First-principles data

compound, symmetry, functional, remark, result, experiment
tetragonal K₄TlPu₃O₁₂ (potassium thallium plutonium oxide), I4/m, r2SCAN+U, -, volume 16 Å³ per atom, -
monoclinic NaTlGaBr₃ (sodium thallium gallium bromide), P2₁/m, r2SCAN+rVV10, -, "electrons per atom (filled shells, Tl 6s) 1.9; band centre from the valence band top (filled shells, Tl 6s) -4.85 eV; electrons per atom (filled shells, Tl 6p) 0.8; electrons per atom (filled shells, Ga 4s) 1.5; band centre from the valence band top (filled shells, Ga 4s) -4.78 eV; electrons per atom (filled shells, Ga 4p) 1.5", -
rhombohedral As₃AuTe₄Y₈, R-3m, r2SCAN+rVV10, -, mean Bader basin volume (Y) 16.3 Å³; mean Bader basin volume (Au) 37.1 Å³; mean Bader basin volume (As) 34.3 Å³; mean Bader basin volume (Te) 40.2 Å³, -
orthorhombic ScRh₂Si (scandium rhodium silicide), Cmcm, DFT-r2SCAN, -, permittivity at 633 nm (ε1) 8.0; permittivity at 633 nm (ε2) 21, -
cubic intermetallic YbRh, Pm-3m, DFT-r2SCAN, -, magnetic moment 0.3 μB per atom, -
tetragonal intermetallic TaMoIr₆, P4/mmm, DFT-r2SCAN, -, colour CIELAB (L*) 83; colour CIELAB (a*) 0.00; colour CIELAB (b*) -1; colour CIELAB (C*) 1, -
orthorhombic intermetallic WNi₂Rh₃, Cmmm, DFT-r2SCAN, -, mean Bader charge (W) 1.09 e; mean Bader charge (Ni) 0.05 e; mean Bader charge (Rh) -0.40 e, -
Cu4SbP10, R3m, DFT-r2SCAN, -, permittivity at 633 nm (ε1) 11; permittivity at 633 nm (ε2) 12, -
CaPdAu2Ga4, R-3m, DFT-r2SCAN, elastically unstable, density 8.75 g/cm³, -
LaSnF7, P21, DFT-r2SCAN, -, hole mass (along b) 7.5 m_e, -
hexagonal titanium (Ti), P6₃/mmc, DFT-r2SCAN, -, states at the Fermi level per eV per atom of its element (Ti 3d) 1.10, -
orthorhombic intermetallic La₂PtCu₃, Pmm2, DFT-r2SCAN, -, states at the Fermi level 0.72 per eV per atom, -
Sr2CuF8, C2/m, DFT-r2SCAN, -, "electrons per atom (filled shells, Cu 3d) 8.7; band centre from the Fermi level (filled shells, Cu 3d) -3.34 eV; electrons per atom (filled shells, F 2p) 5.6; band centre from the Fermi level (filled shells, F 2p) -2.12 eV", -
tetragonal PbEuTe₂ (lead europium telluride), P4/mmm, r2SCAN+rVV10, -, electron effective mass 0.27 electron masses, -
orthorhombic Pd₂Cu₂P (palladium copper phosphide), Ccc2, DFT-r2SCAN, -, colour CIELAB (L*) 74; colour CIELAB (a*) -1; colour CIELAB (b*) 1; colour CIELAB (C*) 1, -
cubic BTO, -, DFT-r2SCAN, -, bulk modulus 181 GPa, bulk modulus = 200 GPa (cubic perovskite)
tetragonal Tl₂SnTe₅ (thallium tin telluride), I4/mcm, r2SCAN+rVV10, -, states at the Fermi level 0.021 per eV per atom, -
tetragonal Sc₂NbRu₅Si₂ (scandium niobium ruthenium silicide), P4/mbm, DFT-r2SCAN, -, volume 15 Å³ per atom, -
monoclinic NaCuHfS₃ (sodium copper hafnium sulfide), P2₁/m, DFT-r2SCAN, -, mean Bader charge (Na) 0.88 e; mean Bader charge (Cu) 0.40 e; mean Bader charge (Hf) 2.22 e; mean Bader charge (S) -1.17 e, -
cubic AgSc₂S₄ (silver scandium sulfide), Fd-3m, DFT-r2SCAN, "metallic, and in good metals electrons carry most of the heat", bulk over shear modulus 4.44; longitudinal sound speed 5.14 km/s; transverse sound speed 2.14 km/s; mean sound speed 2.42 km/s; Debye temperature 258 K; minimum lattice thermal conductivity 0.67 W/(m K), -
LaMg2CrN4, Pmn21, DFT-r2SCAN, -, hole mass (along a) 3.0 m_e; hole mass (along c) 4.3 m_e; hole mass (along b) 6.3 m_e, -
tetragonal BaFeF₆ (barium iron fluoride), I4/mmm, r2SCAN+U, -, formation energy -2.9 eV per atom, -
orthorhombic AsCaCo₂N, Cmcm, DFT-r2SCAN, -, volume 14 Å³ per atom, -
Gd3Au3Sb4, I-43d, r2SCAN+rVV10, -, mean Bader charge (Gd) 1.67 e; mean Bader charge (Au) -1.13 e; mean Bader charge (Sb) -0.41 e, -
rhombohedral NaPbF₃ (sodium lead fluoride), R3c, DFT-r2SCAN, -, theoretical band gap 4.9 eV, -
TiGaGe, Cmcm, DFT-r2SCAN, -, mean Bader charge (Ti) 1.25 e; mean Bader charge (Ga) -0.32 e; mean Bader charge (Ge) -0.93 e, -
monoclinic AsCs₂NaO₄, P2₁/m, DFT-r2SCAN, -, bulk over shear modulus 2.17; longitudinal sound speed 3.57 km/s; transverse sound speed 1.91 km/s; mean sound speed 2.13 km/s; Debye temperature 237 K; minimum lattice thermal conductivity 0.57 W/(m K), -
tetragonal CuRh₂O₄ (copper rhodium oxide), I4₁/amd, DFT-HSE06, -, theoretical least direct gap 1.29 eV, -
orthorhombic intermetallic Pd₅AgZn₆, Cmmm, DFT-r2SCAN, -, volume 14 Å³ per atom, -
triclinic Cu₃Ge₄Na₂O₁₂, P-1, DFT-r2SCAN, -, formation energy -1.5 eV per atom, -
monoclinic AuCsO₈Se₂, C2/m, r2SCAN + SOC, -, valence spin splitting 0.00 meV; valence spin splitting coefficient α 0.00 eV Å; conduction spin splitting 0.00 meV; conduction spin splitting coefficient α 0.00 eV Å, -
orthorhombic LiNpZrSe₄ (lithium neptunium zirconium selenide), Imma, r2SCAN+rVV10, -, volume 27 Å³ per atom, -